First-principles data

PET-OMAD-S (machine-learned potential) run on KAg2SbSe4(100) surface in I-42m, d_slab = 10.5 Å (remark: doubtful: the cells may differ in a second way, such as a distortion that only some of them made, so their differences needn't come from the stated change) finished: specific surface energy = 0.1 J/m2
HSE06 run on MnRhP(010) surface in Pnma, d_slab = 3.6 Å (remark: doubtful: the result may owe much to the strain of another method's geometry) finished: highest spin moment of any atom = 3.989 μB
rev-vdW-DF2 run on Bi2SSeTe in Pm finished: volume = 30 A^3/atom
PBEsol run on ZrCo2P2, (100)-cut slab, ca. 7 Å thick, in the ordered crystal's own setting finished: lattice parameter a = 3.658 Å, lattice constant b = 9.284 Å, average nearest-neighbour interatomic distance = 2.239 Å, separation of the outermost nuclei along the surface normal = 5.828 Å